Calculated properties

- monoclinic chromous bromide in C2/m, at 3 GPa: LDA (remark: not the ground state; doubtful: it relaxed to a cell whose proportions differ from the given one's by over 8%) lowest q = 0 optical phonon frequency ν_opt (minus sign if imaginary) 80.90 cm^-1
- FeCoPtNi in Pmmm, +0.75% biaxial strain in the (001) plane: PBE first-shell Ni bond distance (max.) 2.616 angstrom, strain perpendicular to the (001) plane -0.722 %
- B2 MgSc: r2SCAN+SOC mean atomic volume 23 A^3/atom
- InAlO3 in R3c, -1% biaxial strain in the (0001) plane: PBEsol harmonic mean of the directional hole effective masses 2.289 m₀, E(ε) − E(0) 3.214 meV/atom, mean in-plane stress σ_∥ (positive = tensile) -4.784 GPa